Computed values

LiMg4Ru2H13 (P63/mmc) by DFT (r2SCAN) -> shear modulus 46.3 GPa, Young's modulus 113 GPa, Poisson ratio 0.22, density 3.07 g/cm³, hydrostatic bulk modulus 66.5 GPa, universal anisotropy index 0.07
tetragonal Sc₄Pd₅Zn (P4/mmm) by DFT (r2SCAN) -> interband ε2 (0.5 eV) 72, interband ε2 (0.75 eV) 40, interband ε2 (1 eV) 21, interband ε2 (1.25 eV) 13, interband ε2 (1.5 eV) 9.3, interband ε2 (2 eV) 8.1
monoclinic Ba₂YPaO₆ (C2/m) by DFT (r2SCAN) -> bulk over shear modulus 2.28, longitudinal sound speed 5.37 km/s, transverse sound speed 2.82 km/s, mean sound speed 3.16 km/s, Debye temperature 368 K, minimum lattice thermal conductivity 0.94 W/(m K)
rhombohedral Pu₂BrF₄ (R3̄m) by r2SCAN+U -> net moment 1.57 μB/atom
monoclinic Ni₄Pd₅Pt₂ (C2/m) by DFT (r2SCAN) -> net moment 0.55 μB/atom
monoclinic NaGeNbO₅ (P2₁/c) by DFT (r2SCAN) -> elastic constant (C11) 88.6 GPa, elastic constant (C12) 54.6 GPa, elastic constant (C13) 50.5 GPa, elastic constant (C22) 201 GPa, elastic constant (C23) 67.0 GPa, elastic constant (C33) 159 GPa
orthorhombic Ca(AsF₆)(BF₄) (Pnma) by DFT (r2SCAN) -> energy of formation -3.04 eV/atom
monoclinic rhodium monotelluride (P2₁/c) by DFT (r2SCAN) -> colour CIELAB (L*) 78, colour CIELAB (a*) 1, colour CIELAB (b*) 1, colour CIELAB (C*) 2
Sr3ScZr2As6 (C2/m) by r2SCAN+rVV10 -> volume 24.9 Å³/atom
tetragonal Zr₂MnIr (P4/mmm) by DFT (r2SCAN) -> quadrupole coupling size (Mn) 9.73 MHz, highest NQR line (Mn) 2.92 MHz
BaIr4Ge6 (I-42m) by DFT (r2SCAN) -> interband ε2 (0.5 eV) 23, interband ε2 (0.75 eV) 6.9, interband ε2 (1 eV) 7.9, interband ε2 (1.25 eV) 7.6, interband ε2 (1.5 eV) 7.0, interband ε2 (2 eV) 17
Sr3Hf2VO9 (C2/m) by r2SCAN+U -> elastic constant (C44) 108 GPa, elastic constant (C55) 113 GPa, elastic constant (C66) 93.7 GPa, elastic constant (C15) 22.6 GPa, elastic constant (C25) -14.7 GPa, elastic constant (C35) -1.4 GPa
orthorhombic CaAuInAl (Cmc2₁) by DFT (r2SCAN) -> interband ε2 (0.5 eV) 34, interband ε2 (0.75 eV) 30, interband ε2 (1 eV) 23, interband ε2 (1.25 eV) 20, interband ε2 (1.5 eV) 21, interband ε2 (2 eV) 22
rhombohedral Sr₂Pd₆Si (R3̄m) by DFT (r2SCAN) -> interband ε2 (0.5 eV) 41, interband ε2 (0.75 eV) 34, interband ε2 (1 eV) 23, interband ε2 (1.25 eV) 17, interband ε2 (1.5 eV) 22, interband ε2 (2 eV) 16
tetragonal VRh₆Sn (P4/mmm), recoil-free γ-ray resonance absorption by tin-119 by DFT (r2SCAN) -> isomer shift against CaSnO3 or SnO2 (Sn) 1.46 mm/s, quadrupole splitting (Sn) -0.29 mm/s, field gradient Vzz (Sn) 3.49 ×10²¹ V/m², field gradient's asymmetry (Sn) 0.00
monoclinic La₂MnTiS₆ (P2₁/c) by DFT (r2SCAN) -> gap slope with pressure -26.4 meV/GPa, computed gap slope with log volume 2.02 eV, computed least direct gap slope with log volume 1.79 eV, log moment slope with log volume 0.15, hydrostatic bulk modulus 76.7 GPa
hexagonal VMnSi (P6̄2m) by DFT (r2SCAN) -> states at the Fermi level per eV per atom of its element (V 3d) 1.07, states at the Fermi level per eV per atom of its element (Mn 3d) 0.68, states at the Fermi level per eV per atom of its element (Si 3p) 0.11
ABW-type CsAlSiO₄ by DFT (r2SCAN) -> mean Bader basin volume (Cs) 35.8 Å³, mean Bader basin volume (Al) 3.5 Å³, mean Bader basin volume (Si) 2.7 Å³, mean Bader basin volume (O) 17.9 Å³
rhombohedral CsRb₃K₄Br₈ (R3̄m) by r2SCAN+rVV10 -> electrons per atom (filled shells, Br 4p) 5.8, band centre from the valence band top (filled shells, Br 4p) -0.44 eV
tetragonal Tl₅YF₈ (I4̄) by DFT (r2SCAN) -> nearest neighbours (Y–F) 2.28 Å, nearest neighbours (Tl–F) 2.53 Å
triclinic C₈H₁₅N₃O₂S (P1̄) by r2SCAN+rVV10 -> mean Bader charge (C) 0.48 e, mean Bader charge (H) 0.17 e, mean Bader charge (O) -1.27 e, mean Bader charge (N) -1.25 e, mean Bader charge (S) -0.06 e
FrKN4 (I41/amd) by DFT (r2SCAN) -> magnetisation 0.13 T, spin polarisation at Fermi level 67 %
cubic Zr₂TcIr (Fm3̄m) by DFT (r2SCAN) -> unscreened plasma energy of free electrons 4.10 eV, lowest plasmon 13.57 eV, sunlight absorbed by an opaque piece 45 %, daylight through a 10 nm film 17 %, mean interband ε2 from 800 to 2500 nm 28
orthorhombic TiPd₅Pt₆ (Immm) by DFT (r2SCAN) -> interband ε2 (3 eV) 14, interband ε2 (5 eV) 4.8